DFT results

bare θ-TaN(0001), ending in Ta, surface Ta atom (bonded to 3 N, and to 2 C and O of the adsorbate; level with the adsorbate-free surface's top heavy atom; one of 2 alike) beside reacted hexafluoroacetylacetone (enol) (split into C5HF6O2 (on Ta) and H (on Ta)), coverage 1.12 per nm² / RPBE ΔSCF on r2SCAN+rVV10 geometries (remark: its lab check passed, but had no case like this; the surface is metastable, as it has a lower form; other products may be lower) / Ta 4f7/2 CLS relative to the substrate component: -0.50 eV